DFT results

According to r2SCAN meta-GGA, a phosphorus-for-carbon substitution paired with a vanadium-for-silicon substitution in 4H-SiC (4H host, defect with charge +2 and trigonal C3v symmetry) has an interatomic distance d_P–Si from the defect P, averaged over 3 adjacent Si atoms of 2.176 angstrom and a net μ_spin of 0 μB.